DFT results

Ba8Zn4N4SbAs2P (Cm) by AM05 (remark: doubtful: it includes the strain energy of another functional's geometry) => ΔE_mix vs. Pm Ba4Zn2N2AsP and Pm Ba4Zn2N2SbAs -0.017 meV per atom